A two-dimensional structure of GaScO3 (P3m1) (1 layer) was studied in PBEsol (remark: doubtful), where its ionisation energy equals 6.16 eV.